DFT results

HSE06 hybrid DFT run on hexagonal FeTe in P6₃/mmc finished: maximum site-projected spin moment = 2.711 μB; vs lab value: FeTe (P4/nmm): ordered moment 2.3 μB (for Fe, approximate)